compound; space group; case; experimental value; theory; result
PtSn2S2Se4; Cm; freestanding sheet, 2 layers; -; PET-OMAD-S+D3(BJ) (machine-learned potential); cleavage energy Ecl 0.71 J/m²
(10-10)-oriented hexagonal ZnSe surface; -; 13.8 Å film; ZnSe (F-43m): ionisation energy = 6.76 eV; PBE+D3(BJ); ionization potential 5.61 eV
(11-20)-oriented ordered Sn0.2Ge0.8S0.2Te0.8 surface; R3m; 4.2 Å film; -; HSE06; ionization potential 4.86 eV
AgCd; P4/mmm; -; -; vdW-DF-C09; mean density of states in a window of roughly ±0.4 eV centred on EF 0.248 states/eV per atom